monoclinic CaSbS2Br [C2/m] was studied in r²SCAN+rVV10 shifted to the HSE06 gap, where its computed blueshift of the absorption onset from the bandgap equals 0.39 eV, its photon energy at which the direct absorption coefficient reaches 10 μm⁻¹ equals 3.30 eV, its 589 nm absorption coefficient due to k-conserving transitions equals 0.00 per μm and its ideal solar cell efficiency η (thickness L = 0.5 μm, direct absorption) equals 9.1 %.